First-principles data

compound & system & method & remark & ratio of its resistance to that of a Cu line with a 2 nm liner at 10 nm trench width & ratio of its resistance to that of a Cu line with a 2 nm liner at 20 nm trench width & ratio of its resistance to that of a Cu line with a 2 nm liner at 50 nm trench width \\
\hline
polycrystalline rhodium (fcc) interconnect line with a 0.5 nm insulating liner & aspect ratio of 2, T = 295 K, totally diffuse walls, grain length matching line width & r²SCAN + a Boltzmann-Landauer line model & not checked against measurements; some of the line model's inputs missed their lab checks; the comparison may favor copper; the functionals differ widely on the bulk resistivity & 0.613 & 1.13 & 1.75 \\
polycrystalline θ-CuAl2 interconnect line with no liner & aspect ratio of 2, T = 295 K, totally diffuse walls, grain length matching line width & r²SCAN + a Boltzmann-Landauer line model & not checked against measurements; some of the line model's inputs missed their lab checks; the comparison may favor copper; the grain boundaries' resistance may not be converged & 0.940 & 1.73 & 2.46 \\
polycrystalline CsCl-type RhAl interconnect line with no liner & aspect ratio of 2, T = 295 K, totally diffuse walls, grain length matching line width & r²SCAN + a Boltzmann-Landauer line model & not checked against measurements; some of the line model's inputs missed their lab checks; the comparison may favor copper; the grain boundaries' resistance may not be converged & 2.76 & 4.35 & 4.59 \\
polycrystalline CsCl-type NiAl interconnect line with no liner & aspect ratio of 2, T = 295 K, totally diffuse walls, grain length matching line width & r²SCAN + a Boltzmann-Landauer line model & not checked against measurements; some of the line model's inputs missed their lab checks; the comparison may favor copper; the grain boundaries' resistance may not be converged; the grain boundaries' resistance may depend on the cell & 0.876 & 1.64 & 2.38 \\
a polycrystalline fluorite NiSi2 interconnect line with no liner & trench twice as deep as wide, 295 K, diffuse walls, grains as long as the conductor is wide & r²SCAN + a Boltzmann-Landauer line model & not checked against measurements; some of the line model's inputs missed their lab checks; the comparison may favor copper; the grain boundaries' resistance may not be converged & 2.85 & 4.90 & 6.32 \\